Computed values

| crystal | space group | case | theory | remark | result |
|---|---|---|---|---|---|
| ThO2(110)/AlInAs2(001) [zincblende (100)] stack | - | - | r2SCAN+rVV10 | - | W_sep 1.61 J m⁻²; shortest interatomic distance across the interface 1.82 Å; interface dipole Δ -3.07 eV |
| KF·2H2O | Pmc21 | interstitial K, in the growth that favours it most | r2SCAN+rVV10 with HSE06 band edges | further charges may be stable | ΔH_f (E_F = E_VBM + E_g/2) 0.62 eV |
| L10 NiPt | P4/mmm | - | r2SCAN + SOC | - | orbital magnetic moment of nickel with spins along c 0.052 μB; orbital magnetic moment of platinum with spins along c 0.090 μB; orbital magnetic moment of nickel with spins along the a axis 0.016 μB; orbital magnetic moment of platinum with spins along the a axis 0.114 μB |
| RuOClF | Imm2 | - | r2SCAN+rVV10 shifted to the HSE06 gap | - | refractive index along the a axis at 589 nm 2.37; index of refraction for b-polarized light (589 nm) 9.31; refractive index at 589 nm for light polarized along c 2.09 |
| Pb8ZnB6O18 | R-3 | for T = 300 K | r²SCAN | - | percent 4-phonon contribution to τ⁻¹ of heat-carrying phonons 21; off-diagonal contribution to lattice thermal conductivity in percent 53 |
| PtFeSrO6 | P312 | - | r²SCAN | - | Néel transition temperature 40 K; mean-field critical temperature 140 K; Θ_CW -56 K; total magnon bandwidth W_mag 143 meV; largest spin-wave velocity 10 km/s; lowest magnon propagation speed 4.3 km/s |
| NiCoYP2 | I-4m2 | - | r2SCAN + SOC | - | orbital magnetic moment of nickel with spins along c 0.019 μB |
| SnZnEu | Pnma | - | r2SCAN+U | - | Θ_CW 24 K |
| OsLi6O6 | R-3 | - | r²SCAN | - | magnitude of C_Q(Os) 392 MHz; maximum osmium nuclear quadrupole resonance (NQR) frequency 197 MHz |
| MoNb2O8 | P1 | O interstitial (O(i)), in the growth regime where the defect forms most readily | r2SCAN with HSE06 band edges | - | defect formation energy ΔH_D,q (q = +3, E_F = E_V) -1.67 eV; defect formation energy ΔH_D,q (q = +1, E_F = E_V) 0.37 eV |
| C24H26N4S2 | P-1 | - | r2SCAN+rVV10 shifted to the HSE06 gap | - | Abbe coefficient 3.7 |
| Pt6Pd2Co | P-6m2 | - | r2SCAN + SOC | - | orbital magnetic moment of cobalt with spins along c 0.087 μB; orbital magnetic moment of palladium with spins along c 0.032 μB; orbital magnetic moment of cobalt with spins along the a axis 0.017 μB; orbital magnetic moment of palladium with spins along the a axis 0.015 μB |
| BaIrIn4 | Pmma | electrons | r2SCAN + SOC | The undoped crystal's own electrons and holes change the coefficient by 10 μV/K or more up to 10²¹ per cm³ at 300 K, up to 10²¹ at 600 K and up to 10²¹ at 900 K, and the second set's often at heavier doping and lower temperature too. Those values, of which some even have their sign reversed, hang on the overlap, and on giving electrons and holes the same relaxation time. HSE06 gives these bands no gap | Seebeck coefficient (1e+20 cm⁻³ doping, 300 K) 7 μV K⁻¹; Seebeck coefficient (1e+21 cm⁻³ doping, 300 K) 8 μV K⁻¹ |
| Ga4Cu3PtY2 | P-4m2 | - | r²SCAN | - | principal EFG component V_zz at the Pt site -9.56 ×10²¹ V/m²; η_Q(Pt) 0.00 |
| 57R-SiC | R3m | holes | HSE06 + SOC | - | Seebeck coefficient (1e+18 cm⁻³ doping, 300 K) 613 μV K⁻¹; Seebeck coefficient (1e+19 cm⁻³ doping, 300 K) 416 μV K⁻¹; Seebeck coefficient (1e+20 cm⁻³ doping, 300 K) 224 μV K⁻¹; Seebeck coefficient (1e+21 cm⁻³ doping, 300 K) 70 μV K⁻¹ |
| Cu2La2O2TeS | P4mm | Mn dopant on a Cu site (MnCu), in the growth regime where the defect forms most readily | r2SCAN with HSE06 band edges | - | ΔH_f (E_F = E_VBM + E_g/2) 1.15 eV |
| Pu2N2Se | P-3m1 | - | r²SCAN | - | energy separation between the spin-up and spin-down valence band maxima 1.06 eV; onset of opposite-spin states above the bottom of the conduction band 0.74 eV |
| Hg2GeO4 | Fddd | Al dopant on a Ge site (AlGe), in equilibrium with the host's decomposition products | r2SCAN+rVV10 with HSE06 band edges | - | ΔH_f (E_F = E_VBM + E_g/2) 1.74 eV |
| MnZn2Se3 | Cc | - | r²SCAN | - | square root of the per-axis mean-square displacement (MSD) of Zn at 0 K 0.049 Å; square root of the per-axis mean-square displacement (MSD) of Mn at 0 K 0.051 Å; square root of the per-axis mean-square displacement (MSD) of Se at 0 K 0.043 Å |
| Cu2Pd8V | C2/m | - | r2SCAN + SOC | - | magnetic anisotropy constant K 0.61 MJ/m³; magneto-crystalline anisotropy energy E_MCA 0.59 meV per magnetic atom |
| IrNi2Fe5 | I4/mmm | - | r²SCAN | - | magnitude of C_Q(Ir) 74.4 MHz; maximum iridium nuclear quadrupole resonance (NQR) frequency 37.2 MHz |
| BiAu2Sb2 | R-3m | - | r2SCAN+rVV10 | - | principal EFG component V_zz at the Au site 21.6 ×10²¹ V/m²; η_Q(Au) 0.00; magnitude of C_Q(Au) 286 MHz; maximum gold nuclear quadrupole resonance (NQR) frequency 143 MHz |
| IrSn2 in contact with InGaAs2(001) | - | - | r²SCAN | - | interfacial energy 0.89 J m⁻² |
| NbAs(001)/BaI2(100) stack | - | - | r2SCAN+rVV10 | this method failed a lab check: work of separation | W_sep 0.24 J m⁻² |
| Os(0001) coating on TiO2(100) (rutile type) | - | - | r2SCAN+rVV10 | this method failed a lab check: a work of adhesion's change between two substrates | W_sep 1.30 J m⁻²; work of adhesion (limited to the metal's work of cohesion) 1.30 J m⁻²; Young's contact angle 130 degrees |
| GaInAg2O4 | P-3m1 | - | HSE06 + SOC | - | carrier concentration n = p in the undoped material at 900 K 3.6e+15 cm^-3 |
| SnZr3O8 | P-43m | - | r²SCAN | - | effective mass of the electron polaron 4.2 m_0 |
| PrBS3 | Pna2_1 | - | r²SCAN | - | square root of the per-axis mean-square displacement (MSD) of Pr at 0 K 0.037 Å; square root of the per-axis mean-square displacement (MSD) of B at 0 K 0.061 Å; square root of the per-axis mean-square displacement (MSD) of S at 0 K 0.054 Å |
| Ba3AlF9 | Pnma | interstitial Ba, in the growth that favours it most | r2SCAN with HSE06 band edges | - | defect formation energy ΔH_D,q (q = +1, E_F = E_V) -1.66 eV |
| CuYSrSe3 | Cmcm | - | r2SCAN + SOC | - | undoped c-axis Seebeck coefficient at 600 K 114 μV K⁻¹; undoped c-axis Seebeck coefficient at 900 K 43 μV K⁻¹ |
| amorphous Co71B23Ta6 | - | - | r²SCAN | a learned potential made the glass; the density missed its lab check | mean coordination by solid-angle shells 12.110; mean bond length by solid-angle shells 2.413 Å |
| Re2Rb5N6 | C2/c | - | r²SCAN | - | heat of formation -0.4 eV per atom |